Simulation summary

A neutral silver-on-gallium antisite defect in silver copper gallium sulfide (AgCu2GaS4) in Pmn2_1, No. 31 (32-atom supercell, elemental reference states) was studied in optB88-vdW (remark: doubtful: it includes the strain energy of another functional's geometry), where its formation enthalpy equals 2.61 eV.

magnesium chromium oxide (MgCrO3) in R-3, No. 148 was studied in GGA-PBEsol, where its lowest optical-branch frequency at the BZ center (negative for an imaginary mode) equals 208.5 1/cm.

Within r²SCAN+D3(BJ), NbTaCl6Br2 in C2, No. 5 is found to have a conduction-band effective mass of 2.31 m0.

Within GGA-PBEsol, Cu2Ga6AsP3Te4 in Fmm2 (remark: doubtful: the gap is so narrow that the bands may be inverted) is found to have a reciprocal of the direction-averaged inverse hole effective mass of 0.105 m0.

Within HSE, substitutional germanium on the aluminum site in lead aluminum tantalum oxide (Pb2AlTaO6) in R-3, No. 148 (1/4 substitution) (remark: doubtful: it includes the strain energy of another functional's geometry) is found to have a substitutional energy of 6.18 eV.

Within BEEF-vdW, substitutional germanium on the gallium site (8-fold site) in Ba-Ga-Al compound BaGa3Al4 in P4/mmm, No. 123 (1/24 substitution) (remark: doubtful: it includes the strain energy of another functional's geometry) is found to have a substitutional energy of 0.23 eV.

The (110) face of zirconium lead oxide (ZrPbO4) in I4_1/a, No. 88 (3.7-Å-thick slab) was studied in HSE, where its surface energy per unit area equals 0.89 J m-2.

Within OFR2, neutral copper at an interstitial site in SnGe2Si5 in P-42m, No. 111 (32-atom supercell, elemental reference states) (remark: doubtful: it includes the strain energy of another functional's geometry) is found to have a formation enthalpy of 1.58 eV.